PBEsol on HSE06 geometries gives La on Hf's site next to W on Hf's site in HfZrO4 (space group Pc) (polar orthorhombic phase, Hf and Zr in alternate (001) planes, charge -1, spin 1, about C1 symmetry, nucleus: Zr with 7 O at 2.03 to 2.26 Å, 3.45 Å from the atom with the most spin) (remark: not checked against measurements) an e²qQ/h (⁹¹Zr) of 21.1 MHz. DD-PBE0 on HSE06 geometries gives O-site C adjacent to O-site Cl (C_O–Cl_O) in monoclinic ZrO2 (charge 0, spin 1/2, on the O site with 4 Zr at a mean 2.21 Å and the O site with 3 Zr at a mean 2.09 Å, about C1 symmetry, nucleus: Zr with 6 O at 2.03 to 2.22 Å and 1 Cl at 2.44 Å, 4.71 Å from the atom with the most spin) (remark: this charge is never the stable one; the sign means little, as η is near 1) an e²qQ/h (⁹¹Zr) of -23.4 MHz.